Calculated properties

Measurements on unstrained N1 O2 Sr1 Ta1 (perovskite, I4/mcm) find an optical gap of 2.1 eV (powder, from absorption onset wavelength, diffuse reflectance).
Q: What does TASK give for N1 O2 Sr1 Ta1 (Pmc2₁, No. 26) (-2% [010] uniaxial strain)?
A: The calculated smallest direct gap is 2.077 eV.

Task: estimate the SCAN result for Sb2SO6 (Ccce).
Answer: calculated smallest direct gap 2.016 eV

Task: estimate the HSE06+D3 result for C10H7F2NO3S (P-1).
Answer: calculated smallest direct gap 4.227 eV

Task: estimate the HSE result for F3 Y1 (Pmmn, No. 59).
Answer: calculated smallest direct gap 9.257 eV